Computed values

smithsonite (ZnCO3) (R-3c), ε_[0001] = -3.6%, uniaxial
functional: PBEsol
strain energy: 5.046 meV per atom
uniaxial stress (+ tensile, − compressive): -4.460 GPa

NbMoSe2Te2 (P-6m2)
functional: PBE+D3(BJ)
atomic volume: 22.4 Å³/atom

NaLiTa2O6 (R3)
functional: r²SCAN
theoretical direct gap Eg,dir: 3.843 eV

ordered W0.75Mo0.25STe (Pm)
functional: PBEsol
DOS near EF (about ±0.4 eV): 0.321 states/eV per atom